crystal  symmetry  system  functional  remark  thermopower at 900 K for a doping level of 1e+18 cm⁻³ [μV K⁻¹]  thermopower at 900 K for a doping level of 1e+19 cm⁻³ [μV K⁻¹]  thermopower at 900 K for a doping level of 1e+20 cm⁻³ [μV K⁻¹]  thermopower at 900 K for a doping level of 1e+21 cm⁻³ [μV K⁻¹]
orthorhombic TiNiSi  Pnma  electrons  r2SCAN + SOC  The undoped crystal's own electrons and holes change the coefficient by 10 μV/K or more up to 10²⁰ per cm³ at 300 K, up to 10²¹ at 600 K and up to 10²¹ at 900 K, and the second set's often at heavier doping and lower temperature too. Those values hang on the overlap, and on giving electrons and holes the same relaxation time. HSE06 gives these bands no gap  -32  -33  -36  -64